Compound  System  Method  Remark  Energy of the transition state relative to the gas-phase reactant [eV]
splitting of chemisorbed HF into fluorine and hydrogen adatoms on Mo(110) pre-covered by fluorine at 10.7 atoms/nm²  surface cell area 1.12 nm²  r2SCAN+rVV10//rev-vdW-DF2  the same calculation in rev-vdW-DF2 missed its lab check on clean surfaces' barriers; the layer has a lower arrangement that the search missed; the layer rearranges into a higher form than its reference, and a lower one may exist; any barrier to entering the layer is left out  -0.16
the reaction RuCp2* → Ru(cyclo[CCHCHCHCH])(Cp)* + H* on Ru(0001) precovered with 1.3 (Cp) per nm²  1.59 nm² cell  optB88-vdW//rev-vdW-DF2  the same calculation in rev-vdW-DF2 missed its lab check on clean surfaces' barriers; any barrier to entering the layer is left out  -0.56